Simulation summary

Formula, Space group, System, Functional, Remark, Result, observed
freestanding TiO2 thin film with (001) surfaces and 6 cation layers derived from the orthorhombic α-PbO2-type structure (Pbcn), -, "planes indexed in a 4.5 × 5.5 × 4.9 Å lattice, (2×1) surface mesh, loading of 5 H2O/50 Å² on each face", r2SCAN on r2SCAN+rVV10 geometries, the same calculation in r2SCAN+rVV10 missed its lab check, "surface energy (mean of both faces, relative to the crystal and free H2O at 0 K) -0.48 J/m²; energy change from the bare film (per H2O taken up, negative if favorable) -1.110 eV", -
freestanding SnO2 thin film with (100) surfaces and 3 cation layers derived from the orthorhombic α-PbO2-type structure (Pbcn), -, "4.7 x 5.7 x 5.2 Å reference cell for hkl, uncovered surfaces", LDA on r2SCAN+rVV10 geometries, not checked against measurements, surface energy (mean of both faces) 1.92 J/m²; energy relative to the bulk rutile (P42/mnm) phase 1233.1 meV per cation; energy of the crystal that it was cut from relative to the bulk rutile (P42/mnm) phase 36.8 meV per cation; magnitude of the difference between its faces' vacuum levels 0.00 eV, -
a free-standing (011) film of 4 cation layers cut from polar orthorhombic (Pca21) Hf0.5Zr0.5O2, -, "polar axis c, Hf and Zr in alternate planes, with 3 H2O taken up on each face and 1 × (H⁺ taken off on the positive face and H⁺ added on the negative face) per 37 Å² cell", r2SCAN on r2SCAN+rVV10 geometries, not checked against measurements, "surface energy (mean of both faces, relative to the crystal and free H2O at 0 K) -0.17 J/m²; energy relative to the bulk monoclinic (P21/c) phase and free H2O at 0 K -46.0 meV per cation", -
freestanding (210)-oriented antipolar Pbca ZrO2 thin film with a thickness of 12 cation layers, -, "10.1 x 5.3 x 5.1 Å reference cell for hkl, uncovered surfaces", PBEsol in Quantum ESPRESSO on r2SCAN+rVV10 geometries, not checked against measurements, surface energy (mean of both faces) 1.52 J/m², -
"substrate-free GeO2 film (tetragonal rutile, P42/mnm) with (110) orientation and 4 layers of cations", -, 2 adsorbed HCl per face in a 2×1 cell (36 Å²), r2SCAN+rVV10, not checked against measurements, "surface energy (mean of both faces, relative to the crystal and free HCl at 0 K) 0.19 J/m²; energy relative to the bulk rutile (P42/mnm) phase and free HCl at 0 K 52.0 meV per cation; energy change from the bare film (per HCl taken up, negative if favorable) -1.382 eV", -
W, No. 229, "(701) slab, stepped surface with (100) terraces, unreconstructed", RPBE on rescaled PBEsol geometries, not checked against measurements, surface energy 3.76 J/m², W (Im-3m): mean surface energy = 2.9 J/m²
"a free-standing (10-10) film of 10 cation layers cut from α (corundum, R-3c) Ga2O3", -, "indexed on a 5.0 × 5.0 × 13.4 Å cell, with 3 HF taken up on each face per 67 Å² cell", r2SCAN on r2SCAN+rVV10 geometries, not checked against measurements, "surface energy (mean of both faces, relative to the crystal and free HF at 0 K) 0.32 J/m²; energy relative to the bulk β (C2/m) phase and free HF at 0 K 94.6 meV per cation; energy of the crystal that it was cut from relative to the bulk β (C2/m) phase 28.6 meV per cation; energy change from the bare film (per HF taken up, negative if favorable) -2.027 eV", -
"substrate-free HfO2 film 8 cation layers thick, cut parallel to the (112) plane of the tetragonal P42/nmc crystal", -, "orientation given for a 3.6 × 3.6 × 5.2 Å bulk cell, each surface with 1 NH in place of 1 O per 36 Å²", HSE06 on r2SCAN+rVV10 geometries, not checked against measurements; it may have no barrier to the lower form; only metastable, "surface energy (mean of both faces, relative to the crystal and free NH3 and H2O at 0 K) 1.96 J/m²; energy relative to the bulk monoclinic (P21/c) phase and free NH3 and H2O at 0 K 709.3 meV per cation", -